According to r²SCAN+rVV10, monoclinic CrS₆F₂ (No. 12) has a total magnetic moment per atom of 0.00 μ_B/atom.